First-principles data

With HSE06 on r²SCAN geometries, we obtain for an O atom (bonded to 1 In, 1 Ga and 2 Zn; 2.85 Å from the defect) at an O vacancy holding two H (charge +2; as one H on metal and a hydroxyl; the missing O was bonded to 1 Ga and 3 Zn; nearest metals Zn at 1.8 Å, Zn at 1.9 Å, Ga at 2.2 Å, Zn at 2.9 Å and Ga at 3.3 Å) in amorphous phase of In-Ga-Zn-O with 1:3:2 cation stoichiometry (remark: such values missed their lab check; a learned potential made the glass) an oxygen-17 quadrupolar coupling C_Q of -1.56 MHz. With r²SCAN, we obtain for an O atom (bonded to 2 In and 1 Ga; 3.76 Å from the defect) at an O vacancy (charge +2; the missing O was bonded to 1 In and 2 Ga; nearest metals Ga at 2.2 Å, In at 2.2 Å, Ga at 2.8 Å, Zn at 3.0 Å and In at 3.1 Å) in amorphous phase of In-Ga-Zn-O with 2:3:1 cation stoichiometry (remark: such values missed their lab check; a learned potential made the glass) an oxygen-17 quadrupolar coupling C_Q of 5.03 MHz and a η (EFG) of 0.41.